DFT results

InAl7N8 (Cm) by DFT (r2SCAN) → C46 2.7 GPa
Na2PtSe2 (Cmc2_1) by DFT (r2SCAN) → C11 125 GPa, C12 23.7 GPa, C13 20.4 GPa, C22 49.6 GPa, C23 24.5 GPa, C33 47.1 GPa
Ca2AsPO7 (Cm) by DFT (r2SCAN) → C44 57.5 GPa, C55 55.7 GPa, C66 35.4 GPa, C15 -7.2 GPa, C25 29.3 GPa, C35 11.1 GPa
MgNiGa4O8 (R3m) by r²SCAN+U and HSE06 → C11 337 GPa, C12 136 GPa, C13 118 GPa, C33 336 GPa, C44 73.7 GPa, C14 28.5 GPa
SnO (Pca2_1) by r²SCAN+rVV10 and r²SCAN → C44 15.0 GPa, C55 31.9 GPa, C66 9.6 GPa
Ba2LaInSe5 (Cmc2_1) by r²SCAN+rVV10 and r²SCAN → C11 85.8 GPa, C12 25.0 GPa, C13 31.8 GPa, C22 47.5 GPa, C23 27.3 GPa, C33 53.7 GPa
Pb3TiO5 (P2_1) by DFT (r2SCAN) → C44 21.6 GPa, C55 26.2 GPa, C66 29.7 GPa, C15 6.4 GPa, C25 1.2 GPa, C35 3.1 GPa
BaLaCuO2(BO3) (P4bm) by r²SCAN and HSE06 → C11 250 GPa, C12 89.4 GPa, C13 61.1 GPa, C33 165 GPa, C44 45.6 GPa, C66 68.8 GPa